Simulation summary

Ag2O3(010) slab (Fdd2, orthorhombic), 6.4 Å thick by PBE → electron affinity 6.7 eV
O2Zr, (100) slab, t ≈ 7 Å, outermost O atoms replaced with S by HSE06@PBE → electron affinity 4.6 eV
Sb2Se2Te (R3m), sheet, 3 layers by r²SCAN+rVV10 (remark: doubtful) → electron affinity 4.2 eV
Al2H2OS3, 2D slab by PBEsol (remark: doubtful) → electron affinity 3.1 eV
CdO3Si(100) slab (C2/m, monoclinic), 13.5 Å thick by PBE → electron affinity 4.9 eV
HfO4Ti(010) slab (Pc, monoclinic), 5.3 Å thick by PBEsol → electron affinity 4.2 eV
LiNa3S4(11-20) slab (P-6m2, hexagonal), 8.6 Å thick by LDA → electron affinity 3.0 eV
CdK2Se4Si(100) slab (I-4, tetragonal), 11.3 Å thick by LDA → electron affinity 3.8 eV
HLi4N(001) slab (I41/a, tetragonal), 12.3 Å thick by r2SCAN → electron affinity 1.2 eV
Br6CaCs2Zn(110) slab (Fm-3m, cubic), 11.8 Å thick by PBE → electron affinity 3.6 eV
As2HgO6(11-20) slab (P-31m, trigonal), 5.0 Å thick by PBE → electron affinity 4.7 eV
rhombohedral FLaO(0001) slab, 20.1 Å thick by r2SCAN → electron affinity 1.3 eV